Calculated properties

Compound	Symmetry	Case	lab value	Functional	Remark	Result
monoclinic CaZnAl	C2/m, monoclinic	-	-	r²SCAN	-	bulk resistivity at room temperature 24.3 μΩ cm
trigonal MgCd2Zn5O8	P3m1, trigonal	-	-	mBJ	-	calculated energy gap 1.84 eV
orthorhombic Fe3Se	Cmcm, orthorhombic	-	-	SevenNet-0 (machine-learned potential)	doubtful: it relaxed to a cell whose proportions differ from the given one's by over 8%	lowest zone-centre optic mode frequency (negative when imaginary) 53.79 cm-1
CuAl7	Fm-3m	-	-	r²SCAN+SOC	-	volume per atom 15.3 Å3/atom
Ti2Ge	I4/mcm	-	-	HSE	doubtful: it includes the strain energy of another functional's geometry	formation enthalpy -0.63 eV/atom
B2AsN	P-4m2	-	-	B3PW91	-	calculated energy gap 1.23 eV
orthorhombic ordered In0.5Ga0.5As	Pmm2, orthorhombic	-	-	TASK	doubtful	mean Fermi velocity ⟨v_F⟩ 11.86 10⁵ m/s
cubic LiAg3HfSe4	P-43m, cubic	-	-	r²SCAN+SOC	-	harmonic average of the effective mass of holes over crystal directions 0.623 m_0
rhombohedral CsScS2	R-3m, rhombohedral	-	-	DD-RSH-CAM	-	calculated energy gap 3.14 eV
tetragonal Y3PdCu2	P4/mmm, tetragonal	-	-	HSE12	-	mean density of states in a window of roughly ±0.2 eV centred on E_F 0.540 states/eV per atom
ZrWTi2	Fm-3m	-	-	GGA-PBEsol	-	bulk elastic modulus 147 GPa
triclinic ZnGaAlSeTe3	P1, triclinic	-	-	GGA-PBEsol	-	harmonic average of the effective mass of holes over crystal directions 0.259 m_0; G_H 21.61 GPa; modulus of elasticity (Hill average) 53.93 GPa; ν (Hill average) 0.248; polycrystalline P-wave velocity 3.507 km s⁻¹
MoPt2Au	P4/mmm	on the lattice of MoPt2Cu	-	HSE	-	lowest zone-centre optic mode frequency (negative when imaginary) 102.9 cm-1
trigonal W2Ti2S7Se	P3m1, trigonal	+3% biaxial strain in the (0001) plane	-	LDA	-	mean density of states in a window of roughly ±0.4 eV centred on E_F 0.330 states/eV per atom
orthorhombic ZrTiSi2O8	Immm, orthorhombic	on the lattice of ZrTiGe2O8	-	evGW0@r²SCAN	-	calculated energy gap 3.30 eV
rhombohedral Pt3STe3Se2	R3, rhombohedral	-	-	rVV10	-	bulk elastic modulus 59 GPa
chalcopyrite AgInTe2	-	+1.5% uniaxial strain along [110]	-	r²SCAN+rVV10	-	strain energy per atom 0.885 meV atom⁻¹; longitudinal stress in uniaxial tension (+) or compression (−) 0.566 GPa
cubic RuPt	Pm-3m, cubic	on the lattice of RuAl	-	r²SCAN	-	mean density of states in a window of roughly ±0.2 eV centred on E_F 1.103 states/eV per atom; mean Fermi velocity ⟨v_F⟩ 4.974 10⁵ m/s
tetragonal Ca2ZnSn	P4/mmm, tetragonal	-	-	HSE	-	C13 30.74 GPa; C33 51.96 GPa; C44 35.08 GPa; ν (Hill average) 0.237; polycrystalline P-wave velocity 4.078 km s⁻¹; S-wave velocity of the polycrystalline material 2.393 km s⁻¹
monoclinic NaAgGe2H6	Pm, monoclinic	-	-	r²SCAN+D3(BJ)	doubtful: it includes the strain energy of another functional's geometry	formation enthalpy 0.09 eV/atom
AgCu2Ga	P-6m2	-	-	GGA-PBEsol	-	bulk elastic modulus 129 GPa
HfO2	Pca21	+1% uniaxial strain along [100], other dimensions held	unstrained HfO2 (phase not stated): refractive index 1.95 (infrared)	HSE06+BSE	-	binding energy of the lowest zero-momentum exciton 0.556 eV; n at 589 nm including e–h interaction 2.245
hexagonal Ca3As2P	P-62m, hexagonal	-	-	HSE	-	formation enthalpy -1.20 eV/atom
C11b Zr2Pd	-	-	-	PET-OMAD-S (machine-learned potential)	-	bulk elastic modulus 122 GPa
AlSeCl7	P1	at 4 GPa	-	r²SCAN+D3(BJ)	-	calculated E_g^dir 3.250 eV
tetragonal FeNiP	P4/nmm, tetragonal	-	-	HSE	doubtful	mean density of states in a window of roughly ±0.2 eV centred on E_F 0.240 states/eV per atom; spin polarization near the Fermi level 46.27 %; maximum local spin moment 2.326 Bohr magnetons
SrCaO4	C2	-	-	r²SCAN	-	harmonic average of the effective mass of holes over crystal directions 1.586 m_0
CuIn4AlTe8	P-42m	-	-	r²SCAN+rVV10+SOC	-	calculated E_g^dir 0.542 eV
Ag4SSe	P4mm	-	-	r²SCAN	-	formation enthalpy -0.12 eV/atom
hexagonal CaTiB4	P6/mmm, hexagonal	-	-	r²SCAN+rVV10	-	volume per atom 10.1 Å3/atom
LiAuH2	R-3m	+3% uniaxial strain along [0001]	-	PBEsol on HSE06 bands + SOC	-	direction-averaged μ_e at 300 K 1407 cm²/(V s); longitudinal electron mobility (parallel to stress, 300 K) 328.8 cm²/(V s); electron mobility μ_e at 300 K averaged over directions normal to the stress axis 1946 cm²/(V s)
tetragonal LaY2Cu	P4/mmm, tetragonal	-	-	TM	-	volume per atom 27.3 Å3/atom